First-principles data

formula	space group	case	method	remark	γ_surf [J/m²]	measured
Pb₅SSe₂Te₂ (112̄0)	R3m, #160	8.8 Å film	PW91	doubtful: it includes the strain energy of another functional's geometry	0.3	-
D022 TaPd₃ (100)	-	7.9 Å film	r2SCAN+rVV10	doubtful: it includes the strain energy of another functional's geometry	2.6	-
Ta₃Ge₄Si₂ (001)	C222, #21	20.0 Å film	GGA-PBE	doubtful: it includes the strain energy of another functional's geometry	1.7	-
NiSi	Pmmn	(001) surface, 9.4 Å film	PET-OMAD-S (machine-learned potential)	-	1.9	-
α-PbO2-type SnO₂ (001)	-	7.9 Å film	GGA-PBEsol	-	1.6	-
MoPt	Pmma	(001) surface, 4.9 Å film	PET-OMat-S (machine-learned potential)	-	2.0	-
CuPt-ordered GaAlAs₂ (112̄0)	-	10.0 Å film	DFT-LDA	-	0.9	-
HfMoP₂ (010)	Imm2, #44	3.4 Å film	GGA-PBE	-	1.9	-
Ti₂CoNiSi₂ (100)	Pmn2₁, #31	3.7 Å film	MACE-MPA-0 (machine-learned potential)	-	2.3	-
B20 FeSi (001)	-	8.8 Å film	SevenNet-0 (machine-learned potential)	-	1.8	-
Ag (111)	-	12.0 Å film	PET-MAD-S 1.6 (machine-learned potential)	-	0.9	Ag (Fm-3m): mean surface energy = 1.14 J/m² (crystal-vapor)
CeB₆ (111)	Pm3̄m, #221	7.1 Å film	GGA-PBEsol	-	1.8	-